Simulation summary

crystal, system, theory, remark, energy per atom to break the cluster up completely into isolated adatoms on the surface [eV], ΔE for detaching one adatom to infinite separation on the surface [eV]
Ta_3 cluster on monolayer WSe2, "lowest form found, unreacted with the surface", rev-vdW-DF2, the same calculation in r2SCAN+rVV10 missed its lab check; rests on an intact structure that is metastable against reacting with the surface, 2.59, 4.60